Computed values

| crystal | space group | method | remark | result |
|---|---|---|---|---|
| AlNi8 | No. 139 | DFT-r2SCAN | - | main component Vzz of the EFG tensor at Al 0.07 ×10²¹ V/m²; quadrupole asymmetry parameter for aluminum 0.00; Al NQCC (absolute value) 0.231 MHz; highest Al NQR frequency 0.069 MHz |
| Cl4LiNaPb | No. 74 | r²SCAN+rVV10 | - | mean net atomic charge of Na from Bader analysis 0.88 e; mean net atomic charge of Li from Bader analysis 0.91 e; mean net atomic charge of Pb from Bader analysis 1.31 e; mean net atomic charge of Cl from Bader analysis -0.78 e |
| Al2Ba2GaPt | No. 99 | DFT-r2SCAN | - | average Bader volume of Ba 33.4 Å3; average Bader volume of Pt 41.9 Å3; average Bader volume of Ga 34.9 Å3; average Bader volume of Al 11.2 Å3 |
| Pt2S3 | No. 166 | r²SCAN+rVV10 | metallic, and in good metals electrons carry most of the heat | Pugh ratio (K/G) 1.52; speed of sound (longitudinal) 3.53 km s⁻¹; shear sound velocity 2.09 km s⁻¹; mean sound velocity vm 2.32 km s⁻¹; Debye temperature 263 K; lower limit of lattice thermal conductivity 0.63 W/(m·K) |
| MnO9V3 | No. 15 | r²SCAN+U | - | m*h,∥c 1.7 m_0; effective mass of holes in the b direction 3.5 m_0 |
| Mg30NbNiO32 | No. 123 | r²SCAN+U | - | n(Ni 3d) per atom summed over filled states 8.2; centre of gravity of the occupied Ni 3d states with respect to the top of the valence band -6.03 eV; n(Nb 4d) per atom summed over filled states 3.9; centre of gravity of the occupied Nb 4d states with respect to the top of the valence band -2.25 eV; n(O 2p) per atom summed over filled states 5.5; centre of gravity of the occupied O 2p states with respect to the top of the valence band -5.90 eV |
| C9H12O5 | P21 | DFT-r2SCAN | - | r2SCAN Eg w/o SOC 5.01 eV |
| MgPtCuZn | I-4m2 | DFT-r2SCAN | - | plasma frequency 7.33 eV; Fermi velocity vF (rms) 9.65 ×10⁵ m/s; ρ0λ product 9.54 ×10⁻¹⁶ Ω m²; ħω_p,min 6.71 eV; maximum plasma frequency 8.45 eV; ρλ product along the best axis 7.90 ×10⁻¹⁶ Ω m² |
| RuIr2Te6 | C2/m | DFT-r2SCAN | - | mean net atomic charge of Ru from Bader analysis -0.06 e; mean net atomic charge of Ir from Bader analysis -0.39 e; mean net atomic charge of Te from Bader analysis 0.14 e |
| Ge3Hf3Ni | No. 12 | DFT-r2SCAN | - | N(EF) 0.42 per eV per atom |
| Li4PbPdO6 | C2 | DFT-HSE06 | - | calculated VBM–CBM gap 3.54 eV |
| Cs3F10Re2S | No. 139 | DFT-r2SCAN | - | mean net atomic charge of Cs from Bader analysis 0.95 e; mean net atomic charge of Re from Bader analysis 2.41 e; mean net atomic charge of S from Bader analysis -0.62 e; mean net atomic charge of F from Bader analysis -0.70 e |
| AuHfZn2 | No. 63 | DFT-r2SCAN | - | D(EF) with spin-orbit interaction 0.38 per eV per atom |
| B4CaRh4 | No. 86 | DFT-r2SCAN | - | real part ε1 of the complex permittivity for 633 nm light 8.6; imaginary relative permittivity (2nk) at 633 nm 20 |
| BeBr4Tl2 | No. 11 | r²SCAN+rVV10 | - | bulk modulus B 18 GPa |
| BiSeI | Pnma | r²SCAN+rVV10 | - | dE_g/dP -29.3 meV/GPa; calculated band-gap deformation potential dE_g/d ln V 0.58 eV; calculated V(∂Eg^dir/∂V) 0.50 eV; bulk modulus 19.9 GPa |
| Ba2InO6Zr | No. 225 | DFT-r2SCAN | - | imaginary part of the interband dielectric function at 3 eV 0.05; imaginary part of the interband dielectric function at 5 eV 0.00 |
| PtSi2Zr6 | No. 189 | DFT-r2SCAN | - | Zr 4d projected DOS at the Fermi level (states/eV per Zr atom) 1.02; Pt 5d projected DOS at the Fermi level (states/eV per Pt atom) 0.21; Si 3p projected DOS at the Fermi level (states/eV per Si atom) 0.14 |
| Y8Ag2In | C2/m | DFT-r2SCAN | - | Y 4d projected DOS at the Fermi level (states/eV per Y atom) 0.61; Ag 4d projected DOS at the Fermi level (states/eV per Ag atom) 0.041; In 5s projected DOS at the Fermi level (states/eV per In atom) 0.019; In 5p projected DOS at the Fermi level (states/eV per In atom) 0.20 |
| Ca2Ni3Ga9 | C2/c | DFT-r2SCAN | - | average Bader volume of Ca 12.7 Å3; average Bader volume of Ni 14.9 Å3; average Bader volume of Ga 16.7 Å3 |
| AuTiZn | No. 194 | DFT-r2SCAN | - | average Bader volume of Ti 11.1 Å3; average Bader volume of Au 23.2 Å3; average Bader volume of Zn 13.2 Å3 |
| ClHSr | No. 129 | DFT-r2SCAN | - | H NQCC (absolute value) 0.0005 MHz; highest H NQR frequency 0.0004 MHz; main component Vzz of the EFG tensor at Cl -1.22 ×10²¹ V/m²; quadrupole asymmetry parameter for chlorine 0.00; Cl NQCC (absolute value) 2.41 MHz; highest Cl NQR frequency 1.20 MHz |
| CoMo5Ta6 | No. 71 | DFT-r2SCAN | - | cell volume per atom 16.3 Å3/atom |
| Ni2RuY4 | No. 12 | DFT-r2SCAN | - | main component Vzz of the EFG tensor at Ni 2.29 ×10²¹ V/m²; quadrupole asymmetry parameter for nickel 0.87; Ni NQCC (absolute value) 8.96 MHz; highest Ni NQR frequency 5.01 MHz; main component Vzz of the EFG tensor at Ru -7.91 ×10²¹ V/m²; quadrupole asymmetry parameter for ruthenium 0.82 |
| Ag4Mg5Sc | No. 123 | DFT-r2SCAN | - | imaginary part of the interband dielectric function at 3 eV 6.3; imaginary part of the interband dielectric function at 5 eV 3.7 |
| C18H32CdN6O6S2 | No. 2 | DFT-HSE06 | - | calculated VBM–CBM gap 3.84 eV |
| CaPd3Sb2 | C2/m | DFT-r2SCAN | - | unscreened Drude plasma energy 3.90 eV; lowest bare plasma energy over all polarisations 2.97 eV; lowest plasmon energy 13.18 eV; −Re(ε)/Im(ε) at a wavelength of 633 nm 0.36; solar absorptivity of the opaque material 43 %; light transmittance τv of a 10 nm layer 41 % |
| IrMnTiZr | No. 216 | DFT-r2SCAN | - | minimum Ti–Mn interatomic distance 2.72 Å; minimum Zr–Ir interatomic distance 2.72 Å; minimum Zr–Mn interatomic distance 2.72 Å |
| Pd5Ag2Au5 | C2/m | DFT-r2SCAN | - | n(Pd 4d) per atom summed over filled states 9.5; EF-referenced center of mass of the occupied Pd 4d partial DOS -1.99 eV; n(Ag 4d) per atom summed over filled states 9.8; EF-referenced center of mass of the occupied Ag 4d partial DOS -4.23 eV; n(Au 5d) per atom summed over filled states 9.7; EF-referenced center of mass of the occupied Au 5d partial DOS -4.01 eV |
| TaVWMo3 | P21/m | DFT-r2SCAN | - | V NQCC (absolute value) 0.729 MHz; highest V NQR frequency 0.151 MHz; main component Vzz of the EFG tensor at W 2.05 ×10²¹ V/m²; quadrupole asymmetry parameter for tungsten 0.36 |
| AgMnPSr | No. 129 | DFT-r2SCAN | - | mean interband ε″ (800–2500 nm) 21 |
| As3Se2 | No. 166 | r²SCAN+rVV10 | metallic, and in good metals electrons carry most of the heat | κe at 300 K (Wiedemann–Franz, r2SCAN) 11 W/(m·K); Pugh ratio (K/G) 2.46; speed of sound (longitudinal) 3.37 km s⁻¹; shear sound velocity 1.73 km s⁻¹; mean sound velocity vm 1.94 km s⁻¹; Debye temperature 205 K; lower limit of lattice thermal conductivity 0.48 W/(m·K) |